Simulation summary

1. GeS2 [Fdd2]: DFT-PBEsol calculated minimum direct energy gap 2.431 eV